DFT results

With HSE06, we obtain for a hydrogen–zirconium defect pair (H$_{i}$–Zr$_{La}$) in hexagonal lanthanum oxide (charge +1, spin 1/2, about C1 symmetry, nucleus: La with 7 O at 2.35 to 2.73 Å, 3.44 Å from the atom with the most spin) (remark: hardly checked against measurements for such a metal; this charge is never the stable one; the isotropic part lacks core polarization) an isotropic ¹³⁹La hyperfine coupling a of 51.1 MHz and an axial ¹³⁹La hyperfine coupling b (A∥ = a + 2b) of 4.90 MHz.